Computed values

We ran WC on tetragonal Al$_{2}$Ga$_{3}$P$_{5}$ (space group I$\bar{4}$m2) (at the lattice parameters of Ga$_{3}$Al$_{2}$As$_{5}$) and found that its mean electron mass is 0.08 electron masses.
We ran r2SCANh on 51R-SiC (space group R3m) (-0.75% uniaxial strain along [0001]) and found that its calculated band gap is 2.93 eV. As measured, unstrained SiC (4H, P63mc) has a band gap of 3.26 eV (below 5 K).